* LaAg2Al2(100) surface in I4/mmm, No. 139, 9.0-Å-thick slab: HSE12s work function 3.72 eV
* Rb2CdPb in Cmcm, No. 63, substitutional antimony on the lead site, 1-in-8 replacement: r2SCAN (remark: doubtful) substitution energy -0.70 eV